Simulation summary

Task: estimate the r²SCAN result for Mg4TaPd5 (space group P4/mmm, tetragonal).
Answer: ΔE_f -0.61 eV/atom

Q: What does r²SCAN give for Ni2HfGe (space group P63/mmc)?
A: The ΔE_f is -0.62 eV/atom.